Simulation summary

rev-vdW-DF2 predicts that CH2C(CH)O on Si-terminated NiSi2(111) has a minimum adsorbate–surface C–Si distance of 1.85 angstrom, a minimum adsorbate–surface C–Ni distance of 2.19 angstrom, a minimum adsorbate–surface O–Si distance of 1.77 angstrom, a d(C–H) in the adsorbate of 1.10 angstrom, a longest C-C bond length in the adsorbate of 1.49 angstrom and a d(C–O) in the adsorbate of 1.37 angstrom.

r2SCAN+rVV10 gives CH3/CoSi2(111), clean surface, Si-Co-Si trilayer termination (non-dissociative adsorption, θ = 0.91 nm⁻²) a shortest C-Si bond length between adsorbate and surface of 1.89 angstrom and a maximum change in C–H bond length upon adsorption of 0.014 angstrom.

rev-vdW-DF2 gives CH3CCH on the Mo/Si-terminated (110) surface of tetragonal MoSi2 a minimum adsorbate–surface C–Si distance of 1.87 angstrom, a minimum adsorbate–surface C–Mo distance of 2.30 angstrom, a d(C–H) in the adsorbate of 1.10 angstrom and a longest C-C bond length in the adsorbate of 1.51 angstrom.

rev-vdW-DF2 gives CH3CNHCH3 on the mixed nickel/silicon-terminated NiSi (111) surface a minimum adsorbate–surface C–Si distance of 1.95 angstrom, a minimum adsorbate–surface N–Si distance of 1.99 angstrom, a C–C bond distance in the adsorbate of 1.52 angstrom and a length of the longest C-N bond within the adsorbed species of 1.53 angstrom.

rev-vdW-DF2 gives cyclo[CH2CH2CH2CH2CH] adsorbed on Si-terminated C49-TiSi2(021) (axes a < c < b) a minimum adsorbate–surface C–Si distance of 1.93 angstrom, a minimum adsorbate–surface H–Ti distance of 2.10 angstrom, a d(C–H) in the adsorbate of 1.14 angstrom and a longest C-C bond length in the adsorbate of 1.55 angstrom.